## monoclinic CrTeSe4 [C2/m]
r2SCAN+rVV10 results
square root of the per-axis mean-square displacement (MSD) of Cr at 0 K: 0.043 Å
square root of the per-axis mean-square displacement (MSD) of Te at 0 K: 0.038 Å
square root of the per-axis mean-square displacement (MSD) of Se at 0 K: 0.043 Å

## orthorhombic lithium copper vanadate
r²SCAN results
square root of the per-axis mean-square displacement (MSD) of Li at 0 K: 0.092 Å
square root of the per-axis mean-square displacement (MSD) of Cu at 0 K: 0.042 Å
square root of the per-axis mean-square displacement (MSD) of V at 0 K: 0.038 Å
square root of the per-axis mean-square displacement (MSD) of O at 0 K: 0.058 Å

## BaSrAs2 [P-62m]
r2SCAN+rVV10 results
square root of the per-axis mean-square displacement (MSD) of Ba at 0 K: 0.039 Å
square root of the per-axis mean-square displacement (MSD) of Sr at 0 K: 0.046 Å
square root of the per-axis mean-square displacement (MSD) of As at 0 K: 0.047 Å

## alpha-trilithium borate
r²SCAN results
square root of the per-axis mean-square displacement (MSD) of Li at 0 K: 0.080 Å
square root of the per-axis mean-square displacement (MSD) of B at 0 K: 0.053 Å
square root of the per-axis mean-square displacement (MSD) of O at 0 K: 0.058 Å

## rhombohedral RhDySr3O6 [R-3c]
r²SCAN results
square root of the per-axis mean-square displacement (MSD) of Sr at 0 K: 0.038 Å
square root of the per-axis mean-square displacement (MSD) of Dy at 0 K: 0.029 Å
square root of the per-axis mean-square displacement (MSD) of Rh at 0 K: 0.030 Å
square root of the per-axis mean-square displacement (MSD) of O at 0 K: 0.057 Å

## trigonal Pd2FeO6 [P-31m]
r2SCAN+rVV10 results
square root of the per-axis mean-square displacement (MSD) of Fe at 0 K: 0.041 Å
square root of the per-axis mean-square displacement (MSD) of Pd at 0 K: 0.031 Å
square root of the per-axis mean-square displacement (MSD) of O at 0 K: 0.053 Å

## ZnV2O6 [P-1]
r²SCAN results
square root of the per-axis mean-square displacement (MSD) of Zn at 0 K: 0.043 Å
square root of the per-axis mean-square displacement (MSD) of V at 0 K: 0.038 Å
square root of the per-axis mean-square displacement (MSD) of O at 0 K: 0.058 Å

## orthorhombic Cr2F7 [Imma]
r2SCAN+U results
square root of the per-axis mean-square displacement (MSD) of Cr at 0 K: 0.041 Å
square root of the per-axis mean-square displacement (MSD) of F at 0 K: 0.066 Å

## LiCaGaF6 [P-31c]
r²SCAN results
square root of the per-axis mean-square displacement (MSD) of Li at 0 K: 0.086 Å
square root of the per-axis mean-square displacement (MSD) of Ca at 0 K: 0.049 Å
square root of the per-axis mean-square displacement (MSD) of Ga at 0 K: 0.039 Å
square root of the per-axis mean-square displacement (MSD) of F at 0 K: 0.064 Å

## monoclinic Pd5B2 [C2/c]
r²SCAN results
square root of the per-axis mean-square displacement (MSD) of Pd at 0 K: 0.036 Å
square root of the per-axis mean-square displacement (MSD) of B at 0 K: 0.067 Å

## rhombohedral HoTlS2 [R-3m]
r2SCAN+rVV10 results
square root of the per-axis mean-square displacement (MSD) of Tl at 0 K: 0.045 Å
square root of the per-axis mean-square displacement (MSD) of Ho at 0 K: 0.034 Å
square root of the per-axis mean-square displacement (MSD) of S at 0 K: 0.052 Å

## Cu2MnSiS4 [I-42m]
r²SCAN results
square root of the per-axis mean-square displacement (MSD) of Cu at 0 K: 0.053 Å
square root of the per-axis mean-square displacement (MSD) of Mn at 0 K: 0.052 Å
square root of the per-axis mean-square displacement (MSD) of Si at 0 K: 0.048 Å
square root of the per-axis mean-square displacement (MSD) of S at 0 K: 0.050 Å